Calculated properties

## V2CGe in R3m
SevenNet-l3i5 (machine-learned potential) results
ΔEf: -0.5 eV per atom

## tetragonal HfMoN in No. 129
HSE06 hybrid DFT results
remark: doubtful: it includes the strain energy of another functional's geometry
ΔEf: -1.2 eV per atom

## rhombohedral scandium(III) telluride in No. 167
DFT (PBEsol) results
ΔEf: -1.2 eV per atom

## tetragonal germanium diselenide in No. 92
LAK results
remark: doubtful: it includes the strain energy of another functional's geometry
ΔEf: -0.2 eV per atom
experiment: GeSe2 (phase not stated): formation enthalpy -90 kJ/mol (298 K)

## triclinic RbLiH2BrCl3 in No. 1
PET-MAD-S 1.6 (machine-learned potential) results
ΔEf: -1.3 eV per atom

## RbCdSbBr2Cl4 in C2
PET-OMat-S (machine-learned potential) results
ΔEf: -1.3 eV per atom

## rhombohedral Ag3Cu in No. 166
DFT (PBEsol) results
ΔEf: 0.1 eV per atom

## ZrSnSe4 in C2/m, sheet, 1 layer
MACE-MPA-0 (machine-learned potential) results
remark: doubtful: it includes the strain energy of another functional's geometry
ΔEf: -0.8 eV per atom

## Ce4N2Se3 in C2/c
DFT (PBEsol) results
ΔEf: -1.7 eV per atom

## SrCaMnBiO6 in Cm
DFT (PBEsol) results
ΔEf: -2.1 eV per atom

## orthorhombic Y3MoC3 in No. 63
r2SCAN meta-GGA results
ΔEf: -0.5 eV per atom

## orthorhombic Tl2Pd3Se4 in No. 69
r2SCAN meta-GGA results
ΔEf: -0.4 eV per atom

## HfZr2TiS4O4 in C2
SevenNet-l3i5 (machine-learned potential) results
ΔEf: -2.1 eV per atom

## monoclinic Y8Zn2In in No. 12
optPBE-vdW results
remark: doubtful: it includes the strain energy of another functional's geometry
ΔEf: -0.2 eV per atom

## A15 Ta3Si
r2SCAN meta-GGA results
ΔEf: -0.3 eV per atom
experiment: Ta3Si (P42/n): formation enthalpy -154 kJ/mol, or -0.399 eV/atom (298 K)

## orthorhombic ordered Ti2HfIr2CoAl1.5Ga0.5 in No. 42
HSE06 hybrid DFT results
ΔEf: -0.7 eV per atom